Computed values

Q: What does r²SCAN+rVV10 give for the band of the Si-O stretch of O bonded to Hf and Si (mixed with the Hf-O stretch of O bonded to Hf and Si; one mode per cell) at the reacting site before the step O-HfCl3* + O → O-HfOCl2* + Cl (earlier: HfCl4 binds at O-H and loses Cl as HCl) on SiO2(101) (α-cristobalite, 4.9 single silanols/nm²) (simulation cell of 1.6 nm²)?
A: The mean length of the stretching bonds is 1.620 Å, the Cartesian force constant between the bond's two atoms (along the bond) is 23.5 eV/Å² and the share of the named motion in the band is 54 %.

Task: estimate the rev-vdW-DF2 result for the band of the Si-O stretch of OH bonded to Si (4 modes per cell) at the reacting site after the step O-H* + MoO2Cl2 → O-MoO2Cl* + HCl on OH/Si(111) at 1 ML coverage (one OH atop each surface Si) (simulation cell of 1.2 nm²) (remark: an idealized termination; the product may have lower forms).
Answer: mean length of the stretching bonds 1.677 Å

Task: estimate the DFT-PBEsol result for the band of the N-H stretch of hydrogen-bonded NH bonded to two Si (2 modes per cell) on amorphous Si3N4 with 4.3 F and 4.3 NH per nm² (simulation cell of 1.2 nm²) (remark: one small patch, and a learned potential made the glass).
Answer: mean length of the stretching bonds 1.025 Å

Task: estimate the rev-vdW-DF2 result for the band of the W-F stretch of F bonded to Ru and W (mixed with the skeletal bend at W bonded to five F and three Ru; the lower in wavenumber of 2 such; one mode per cell) at the reacting site before the step WF5* → WF4* + F* (earlier: WF6 dissociates at its bond to F) on bare Ru(0001) (1.0 nm² cell).
Answer: mean length of the stretching bonds 2.040 Å

Task: estimate the r²SCAN+rVV10 result for the band of the Hf-Cl stretch of Cl bonded to Hf and W (one mode per cell) at the reacting site after the step HfCl4 → HfCl3* + Cl* on clean W(110) (simulation cell of 1.1 nm²) (remark: the product may have lower forms).
Answer: mean length of the stretching bonds 2.422 Å and Cartesian force constant between the bond's two atoms (along the bond) 8.8 eV/Å²

Task: estimate the r²SCAN+rVV10 result for the band of the O-H stretch of hydrogen-bonded OH bonded to two Hf (the higher in wavenumber of 2 such; one mode per cell) at the reacting site after the step O-H* + SiCl4 → O-SiCl3* + HCl on hydroxylated m-HfO2(-111) (2.3 terminal OH and 2.3 μ-OH per nm²) (simulation cell of 1.3 nm²) (remark: the product may have lower forms).
Answer: mean length of the stretching bonds 0.981 Å, Cartesian force constant between the bond's two atoms (along the bond) 40.6 eV/Å² and hydrogen-bond length from H to O 1.89 Å

Q: What does r²SCAN+rVV10 give for the band of the antisymmetric W-F stretch of F bonded to W (mixed with the W-O stretch of OH bonded to Ga and W; the lower in wavenumber of 2 such; one mode per cell) at the reacting site before the step O-WF5* + H2O → O-WF4(OH)* + HF (earlier: WF6 binds at O-H and loses F as HF) on amorphous InGaZnO4 with 6.9 OH/nm² (simulation cell of 1.2 nm²) (remark: one small patch, and a learned potential made the glass)?
A: The mean length of the stretching bonds is 1.911 Å and the Cartesian force constant between the bond's two atoms (along the bond) is 17.3 eV/Å².

Q: What does DFT-PBEsol give for the band of the Ti-N stretch of N bonded to two C and Ti (one mode per cell) at the reacting site after the step Ti(NMe2)4 → Ti(NMe2)3* + NMe2* on clean Ir(111) (simulation cell of 1.0 nm²) (remark: the product may have lower forms)?
A: The mean length of the stretching bonds is 1.923 Å.

Task: estimate the rev-vdW-DF2 result for the band of the symmetric Al-O stretch of OH bonded to two Al (one mode per cell) at the reacting site after the step O-H* + (O)2HfCl2* → (O)3HfCl* + HCl (earlier: HfCl4 binds at O-H and loses Cl as HCl, then the grafted group loses Cl as HCl to another O-H) on hydroxylated α-Al2O3(0001), with 15.3 bridging OH per nm² (1.4 nm² cell) (remark: the product may have lower forms).
Answer: mean length of the stretching bonds 1.831 Å

Q: What does rev-vdW-DF2 give for the band of the antisymmetric C-H stretch of CH3 bonded to Si (2 modes per cell) at the reacting site before the step F* + SiMe3* → SiMe3F (earlier: SiMe3F dissociates at its bond to F) on clean Mo(110) (simulation cell of 1.1 nm²)?
A: The mean length of the stretching bonds is 1.102 Å.